Calculated properties

Q: What does RPBE//rev-vdW-DF2 give for (chd)Rh* -> Rh* + chd* on rhodium(100) (chd: 1,3-cyclohexadiene) (remark: the barrier may be far too high, as the path may not begin at the reactant's lowest pose; DFT didn't follow the whole path)?
A: The E_a from the adsorbed reactant is 1.57 eV.

Q: What does r2SCAN+rVV10//rev-vdW-DF2 give for the elementary step HCHO* → CH2* + O* over Ru(0001) in the presence of 1.3 adsorbed PhEt molecules per nm² (1.59 nm² cell, PhEt: ethylbenzene) (remark: the same calculation in rev-vdW-DF2 missed its lab check on clean surfaces' barriers)?
A: The E_a from the adsorbed reactant is 1.11 eV and the E_TS − E(separately adsorbed products) is 2.26 eV.